DFT (r2SCAN) gives a Ga atom (bonded to 4 O; 2.64 Å from the defect) at interstitial H (charge +1; as a hydroxyl; nearest metals Zn at 2.4 Å, Ga at 2.5 Å, Zn at 2.6 Å, Ga at 2.6 Å and Zn at 2.8 Å) in amorphous Ga-Zn oxide (Ga:Zn = 1:5) (remark: such values missed their lab check; a learned potential made the glass; the sign means little, as η is near 1) a ⁷¹Ga quadrupole coupling constant (C_Q) of -4.5 MHz and a quadrupolar asymmetry of 0.90.
r2SCAN+rVV10 predicts that the reaction Hf(OiPr)3* + Cl* + iPrOH(g) → Hf(OiPr)4* + HCl(g) at a top Hf atom (originally bonded to 4 O and 3 Cl) on chlorinated monoclinic HfO2(-111), with 9.2 Cl per nm² (1.31 nm² cell) (remark: not checked against measurements; a state may be metastable; includes the strain of a crowded layer; may include a rearrangement of the surface) has a reaction energy of the ligand's uptake of 0.71 eV.
PBE0-D3(BJ)//ωB97X-D3(BJ) predicts that the gas-phase ligand exchange AlH(CH3)2 + Si(CH3)3(N(CH3)2) → AlH(N(CH3)2)(CH3) + Si(CH3)4 (remark: not checked against measurements) has an enthalpy barrier at 298 K with respect to the free reactants on the singlet potential energy surface of 51.0 kJ mol⁻¹.
r2SCAN+rVV10 gives BCl₃ adsorbed on a bare GaP(110) slab (not dissociated, surface concentration 0.80E14 cm-2) a deformation energy of the substrate of 0.46 eV, an E(adsorbate in adsorbed geometry) − E(relaxed free adsorbate) of 1.94 eV, an E_int between the deformed adsorbate and surface of -3.82 eV, a non-local van der Waals contribution to the adsorption energy of -0.36 eV, a change in zero-point vibrational energy on adsorption of 0.01 eV and a highest normal-mode wavenumber of the adsorbate in the harmonic approximation of 749 cm-1.
PBEsol on HSE06 geometries predicts that the As_C-Cᵢ complex in diamond (carbon) (charge 0, spin 1/2, about Cs symmetry, nucleus: As with 5 C at 1.79 to 2.01 Å, part of the defect, 2.41 Å from the atom with the most spin) (remark: its atoms moved far from the named sites) has an arsenic-75 quadrupolar coupling constant C_Q of -32.2 MHz and a spin density integrated over the atom's Voronoi cell of 0.003 electrons.
r2SCAN on PBEsol geometries gives Zr solute substituting for Au at the edge dislocation with Burgers vector 1/2⟨110⟩ in gold (space group #225) (1/2⟨110⟩(111) slip system, dislocation line along ⟨112⟩, one defect every 10.0 Å along the dislocation) (remark: this method missed its lab check in other metals) a defect–dislocation binding energy, positive for attraction of 0.09 eV.
ωB97X-D3(BJ) predicts that the gas-phase protolysis Ni(EtCp)2 + HCOOH → Ni(EtCp)(HCOO) + EtCpH (EtCpH: 1-ethylcyclopentadiene) has a Δ_rS(298 K, 1 bar) of 27.4 J/(mol K) and a ΔZPVE from reactants to products of -1.9 kJ mol⁻¹.
DD-PBE0 on HSE06 geometries gives the Mg_Ga-Mn_Ga complex in wurtzite gallium mononitride (charge +1, spin 1, about Cs symmetry, nucleus: Mg with 4 N at 2.02 to 2.14 Å, part of the defect, 3.19 Å from the atom with the most spin) (remark: the isotropic part lacks core polarization) an A_iso(²⁵Mg) of -1.01 MHz and a ²⁵Mg axial hyperfine parameter b (A∥ = a + 2b) of -0.19 MHz.
PBE0-D3(BJ)/SMD//B3LYP-D4 predicts that the aqueous cleavage of the Ge-Ge bond of Ge(OH)2-Ge on an edge of a ten-atom cage cut from germanium and capped with H, as on a (100) face (a cluster model of germanium) by F⁻ (3 extra explicit H2O, [etchant] = 1 M, associative pathway) (remark: this method missed its lab check; the change with temperature is unreliable; ωB97M-V's barriers for Ge and SiGe are far above those from measured etch rates) has a log₁₀(k_TST/s⁻¹) per bond (80 °C, [etchant] = 1 M) of -6.4.
DFT (r2SCAN) predicts that elemental tantalum (space group #229) (under (123)[1̄1̄1] shear, all other stress components relaxed) (remark: this method missed its lab check; in r2SCAN an instability sets in before the peak) has an ideal shear strength (first maximum of the true stress) of 6.34 GPa and a ratio of ideal shear strength to shear modulus of 0.112.
RPBE on r2SCAN geometries predicts that Pd diffusion via vacancies in ruthenium monosilicide (space group #221) (Ru-site substitutional–vacancy pair, vacancy also on the Ru site) (remark: not checked against measurements; an upper bound; activation energies built on it missed their lab check) has a barrier to long-range 3D migration of 3.53 eV and a highest saddle-point energy for solute jumps, relative to the most stable solute–vacancy pair of 2.00 eV.
harmonic transition-state theory on optB88-vdW//rev-vdW-DF2 predicts that the reaction cyclo[CCH2CH2CHCCHCH2CH]* + O* → cyclo[CCHCH2CHCCHCH2CH]* + OH* on Pt(111) (remark: the same calculation in rev-vdW-DF2 missed its lab check on barriers) has a log10(k_f/s⁻¹) at 200 °C, per site at unit coverages of -0.5, a log10(k_f/s⁻¹) at 300 °C, per site at unit coverages of 1.9, a log10(k_f/s⁻¹) at 400 °C, per site at unit coverages of 3.6 and a base-10 logarithm of the per-site reverse rate constant in s⁻¹ at 300 °C and unit coverages of 1.7.